O₄TaTi (space group Cmmm, orthorhombic) was studied in DFT-r2SCAN, where its net magnetization equals 0.14 μB/atom.